Calculated properties

Q: What does r2SCAN+D4 give for GeSb2Te4 (R3m)?
A: The holes' least distance to the next band, among the states near their edge is 0.54 eV, the hole mass in the lightest direction is 0.22 mₑ, the hole mass in the heaviest direction is 0.64 mₑ, the holes' distance to the next band at their edge is 1.25 eV and the complexity factor of the electrons is 20.8.